DFT results

| formula | symmetry | system | method | calculated band gap [eV] |
|---|---|---|---|---|
| ordered W0.5Mo0.5O2 | P-42_1m | - | r2SCAN+rVV10 | 0.00 |
| GaSbSTe2 | - | 2D sheet | hybrid DFT (HSE06) | 0.80 |
| GeSi2O6 | C222 | +2% uniaxial strain along [001], other dimensions held | PBE0@PBE | 6.80 |
| NaSrTa2O6 | Cmmm | - | DFT (PBE) | 0.00 |
| Mg4Bi2O9 | P-3c1 | - | DFT (r2SCAN) | 1.58 |
| ordered Cd0.5Hg0.5S | R3m | - | DFT (r2SCAN) | 0.50 |
| ordered ZrSe0.5Te1.5 | Pm | - | PBE+D3(BJ) | 0.00 |
| BaO2 | I4/mmm | on the lattice of SrO2 | GW (G0W0 from PBE) | 4.20 |